DFT results

Mo(110) (bare) against a-Si3N4 terminated by NH2 at 4.3 per nm² and NH at 4.3 per nm², initial uptake of MoCl5 after the inhibitor pyrrole (100 Pa; a layer with a one-molecule gap in each cell wherever it stays), p_precursor = 10 Pa by transition-state theory on rev-vdW-DF2//r²SCAN+rVV10 (no better than guessing on published processes) (remark: this method missed its lab check on sticking probabilities; first steps on ideal surfaces, not a film's selectivity; one patch of a glass that a learned potential made; the limits are for a further step that takes 1 s or no time; the slab has a lower form; this approach missed its lab check on selectivity; uptake on Mo(110) is rough; uptake on Si3N4 is rough) → lower bound on log10 of the ratio of uptake rates, Mo(110) to Si3N4, at 550 °C -0.9, upper bound on log10 of the uptake-rate ratio, Mo(110) to Si3N4, at 550 °C 1.4